First-principles data

compound	case	functional	remark	theoretical mean energy of the third-lowest majority-spin impurity band in the gap (above the valence band edge) [eV]	theoretical bottom of the third-lowest majority-spin impurity band in the gap (above the valence band edge) [eV]	theoretical top of the third-lowest majority-spin impurity band in the gap (above the valence band edge) [eV]	filling of the third-lowest majority-spin impurity band in the gap [%]	share on In of the third-lowest majority-spin impurity band in the gap [%]	share on In's neighbors of the third-lowest majority-spin impurity band in the gap [%]
4H-SiC (space group P6₃mc) in which In replaces 2.78% of the C atoms (1.3×10²¹ cm⁻³)	r2SCAN cell dimensions of the dopant-free crystal, periodic neutral dopants, h site 4-fold coordinated by Si, local point group 3m, spin-orbit effects excluded	DFT (r2SCAN)	not checked against measurements; another form is close in energy, and other methods may prefer it	1.78	1.41	2.06	86	31	25